CaMgAu4In2 in R-3m, #166, (11-20)-oriented surface, 11.9 Å thick by PBEsol → work function φ 4.01 eV
BaRuIrAs2 in I-4m2, #119, (100)-oriented surface, 6.1 Å thick by HISS → work function φ 4.07 eV
BiIn2SbTe6, neutral In-on-Te antisite defect (site 4 of 6) in a sheet, 20 atoms per supercell by HSE06 (remark: doubtful) → work function φ 4.86 eV
MgRh4Se8 in F-43m, #216, (001)-oriented surface, 5.2 Å thick by HSE06 → work function φ 5.26 eV
Hf2TiGe2 in P4/mbm, #127, (100)-oriented surface, 10.3 Å thick by SG4 → work function φ 3.75 eV
Ta2BSe2, S substitutional on Se in a sheet, substituted fraction x = 1/14 by r2SCAN (remark: doubtful) → work function φ 5.27 eV
Zr2Ni2GeSb in I-42d, #122, (110)-oriented surface, 6.3 Å thick by PBEsol → work function φ 4.19 eV
Ti4MoC4 in I4/m, #87, (001)-oriented surface, 6.5 Å thick by HSEsol+SOC → work function φ 4.17 eV
Ti3FeIr2 in P4/mmm, (101) surface, 14.0 Å film by TASK → work function φ 3.08 eV
Fe6Ga in R-3m, #166, (0001)-oriented surface, 17.1 Å thick by HSE06 → work function φ 3.58 eV
LaPtInGa2 in P4/nmm, #129, (100)-oriented surface, 8.8 Å thick by PBEsol → work function φ 4.06 eV
ZrCo2P2 in P-3m1, #164, (11-20)-oriented surface, 7.3 Å thick by HSE06 → work function φ 4.33 eV